## GaAl$_{4}$N$_{5}$ (gallium aluminum nitride) (space group I-4), (100) slab, film 3.5 angstroms in thickness
HSEsol results
electron affinity: 4.61 eV

## Hf$_{2}$ZrTi$_{3}$N$_{6}$ (hafnium zirconium titanium nitride) (space group Cm)
r²SCAN results
a-axis length: 13.62 Å
lattice parameter b: 3.125 Å
unit-cell parameter c: 6.240 Å
cell angle beta (conventional cell): 103.2 °

## ZnCd$_{2}$S$_{2}$Te (space group Cm), neutral v$_\text{Zn}$, simulation box of 36 atoms
r²SCAN results
remark: doubtful
net spin magnetization integrated over the cell: 0.217 μ_B
largest on-site spin moment: 0.033 μ_B

## Ca3Ni8In (space group R3m), Mn substituting for Ni (site 3 of 4), 4.17% Mn
PBEsol results
a-axis length: 4.946 Å
unit-cell parameter c: 24.41 Å
⟨d⟩ from the doped site to its 6 NNs: 2.462 Å
volume change per atom: 0.792 %

## Ga$_{5}$In$_{3}$Se$_{6}$S$_{2}$ (space group Pm), neutral v$_\text{S}$ (next to 3 Ga), simulation box of 32 atoms
DD-RSH-CAM results
remark: doubtful: the cell, or its vacuum, may be too small for this result
theoretical max. energy gap near E$_{F}$: 1.585 eV
theoretical HOMO-LUMO energy gap ΔE$_{HL}$: 1.585 eV

## intermetallic Ca$_{2}$Cu$_{3}$Ga$_{2}$ (space group C2/m), Sn$_\text{Ga}$, substitution level 1/8
HSE06 results
remark: doubtful: it includes the strain energy of another functional's geometry
substitution energy: -0.04 eV

## Zr$_{3}$HfSb$_{2}$As$_{2}$ (space group P3m1), Bi$_\text{As}$ (next to 6 Zr), substitution level 1/8
PET-OMAD-S (machine-learned potential) results
substitution energy: 2.31 eV

## intermetallic Nb$_{2}$VRu$_{6}$Zn$_{3}$ (space group Immm)
r2SCAN-L results
remark: doubtful: it includes the strain energy of another functional's geometry
mixing energy relative to NbRu$_{2}$Zn and VRu$_{2}$Zn in the Fm-3m structure: 2.258 meV per atom

## LaPd$_{4}$Ge$_{2}$ (lanthanum palladium germanide) (space group P4$_{2}$/mnm), (001) slab, film 3.9 angstroms in thickness
PBEsol results
surface energy σ: 1.49 J m-2

## ZrTaN3 (space group Pnma), (100) surface, 8.6 Å film
HSE06 results
theoretical E$_{gap}$: 1.54 eV

## intermetallic Ta$_{2}$MoFe (space group Fm-3m)
PBEsol results
E$_{f}$: -0.19 eV/atom

## Zr$_{6}$RuSi$_{2}$ (zirconium ruthenium silicide) (space group P-62m)
PET-MAD-S 1.6 (machine-learned potential) results
Voigt–Reuss–Hill shear modulus: 43.48 GPa
E$_{Hill}$: 115.5 GPa
stiffness matrix element C11: 163.8 GPa
stiffness matrix element C12: 75.54 GPa
stiffness matrix element C13: 98.57 GPa
stiffness matrix element C33: 134.5 GPa